Calculations on the (10-10) facet of hexagonal MnCoGe (#189) (film thickness 10.5 Å) with GGA-PBEsol yield an average nearest-neighbor distance ⟨d<sub>NN</sub>⟩ of 2.366 angstrom, a film thickness t from the outermost nuclear positions of 9.167 angstrom and a separation of the closest pair of atoms of 2.288 angstrom.

Calculations on the (100) facet of monoclinic Hf<sub>2</sub>CuGe<sub>2</sub> (#12) (film thickness 8.9 Å) with r²SCAN yield an average nearest-neighbor distance ⟨d<sub>NN</sub>⟩ of 2.569 angstrom, a film thickness t from the outermost nuclear positions of 8.129 angstrom and a separation of the closest pair of atoms of 2.388 angstrom.

Calculations on the (110) surface of Al2Se3 (Imm2) (7.3 Å film) with HSE yield an average nearest-neighbor distance ⟨d<sub>NN</sub>⟩ of 2.313 angstrom, a film thickness t from the outermost nuclear positions of 6.306 angstrom and a separation of the closest pair of atoms of 2.279 angstrom.

Calculations on the (110) surface of LaYAgAl (P4mm) (7.6 Å film) with r²SCAN yield an average nearest-neighbor distance ⟨d<sub>NN</sub>⟩ of 3.082 angstrom, a film thickness t from the outermost nuclear positions of 5.227 angstrom and a separation of the closest pair of atoms of 2.924 angstrom.

Calculations on the (101) surface of Cs2RuO2Cl4 (I4/mmm) (11.6 Å film) with HSE yield an average nearest-neighbor distance ⟨d<sub>NN</sub>⟩ of 2.410 angstrom, a film thickness t from the outermost nuclear positions of 8.856 angstrom and a separation of the closest pair of atoms of 1.691 angstrom.

Calculations on a (100) film of YTi<sub>2</sub>Ir<sub>2</sub> (thickness t ≈ 8 Å (ordered-cell indices), Co substitution at the outermost Ir sites) with GGA-PBEsol yield an average nearest-neighbor distance ⟨d<sub>NN</sub>⟩ of 2.432 angstrom, a z<sub>max</sub> − z<sub>min</sub> of the atomic positions of 6.119 angstrom and a distance from a substituted site to the nearest host atom in the film of 2.176 angstrom.

With r²SCAN, we obtain for the (100) facet of CrB-type LaGa (film thickness 8.9 Å) an average nearest-neighbor distance ⟨d<sub>NN</sub>⟩ of 2.827 angstrom, a film thickness t from the outermost nuclear positions of 6.899 angstrom and a separation of the closest pair of atoms of 2.556 angstrom.

With HSE, we obtain for the (11-20) facet of hexagonal KTe (#194) (film thickness 13.9 Å) an average nearest-neighbor distance ⟨d<sub>NN</sub>⟩ of 3.143 angstrom, a film thickness t from the outermost nuclear positions of 11.09 angstrom and a separation of the closest pair of atoms of 2.790 angstrom.

Calculations on the (100) facet of tetragonal Nb<sub>5</sub>Pd<sub>2</sub> (#139) (film thickness 4.9 Å) with r²SCAN yield an average nearest-neighbor distance ⟨d<sub>NN</sub>⟩ of 2.703 angstrom, a film thickness t from the outermost nuclear positions of 3.283 angstrom and a separation of the closest pair of atoms of 2.653 angstrom.

Calculations on the (10-10) surface of Ti3Mo3Ge2Si (P-62m) (18.1 Å film) with r²SCAN yield an average nearest-neighbor distance ⟨d<sub>NN</sub>⟩ of 2.539 angstrom, a film thickness t from the outermost nuclear positions of 16.32 angstrom and a separation of the closest pair of atoms of 2.421 angstrom.

With GGA-PBEsol, we obtain for a (10-10) film of Pd6InBi2 (about 13 Å thick (on the ordered crystal's own axes), with Ag for the outermost Pd) an average nearest-neighbor distance ⟨d<sub>NN</sub>⟩ of 2.709 angstrom, a z<sub>max</sub> − z<sub>min</sub> of the atomic positions of 11.23 angstrom and a distance from a substituted site to the nearest host atom in the film of 2.815 angstrom.

Calculations on a (0 1 0) slab of Ca2RhGeSn (C2/m, no. 12) (thickness t = 6.6 Å) with r²SCAN yield an average nearest-neighbor distance ⟨d<sub>NN</sub>⟩ of 2.697 angstrom, a film thickness t from the outermost nuclear positions of 5.149 angstrom and a separation of the closest pair of atoms of 2.356 angstrom.